Computed values

With DFT (PBEsol), we obtain for HgCd7S6Se2 [P3m1] a formation energy per atom of -0.56 eV atom⁻¹. With DFT (PBEsol), we obtain for Cr3Te2Se2 [C2/m] a formation energy per atom of -0.19 eV atom⁻¹. With DFT (PBEsol), we obtain for CuFe2CoNi [P4mm] a formation energy per atom of 0.03 eV atom⁻¹. Calculations on MnTaNb [P3m1] with RPA@r2SCAN (remark: doubtful: it includes the strain energy of another functional's geometry) yield a formation energy per atom of 0.02 eV atom⁻¹. With DFT (PBEsol), we obtain for Mg2LaInSi [I4mm] a formation energy per atom of -0.40 eV atom⁻¹. Calculations on Ag4MoTe4 [I-42m] with HSE06 hybrid DFT (remark: doubtful: it includes the strain energy of another functional's geometry) yield a formation energy per atom of -0.05 eV atom⁻¹. With RPA@r2SCAN, we obtain for AgLaPt2Al2 [P-3m1] a formation energy per atom of -0.87 eV atom⁻¹. With BEEF-vdW, we obtain for Ag4Au5Pd [P2/m] (remark: doubtful: it includes the strain energy of another functional's geometry) a formation energy per atom of -0.05 eV atom⁻¹.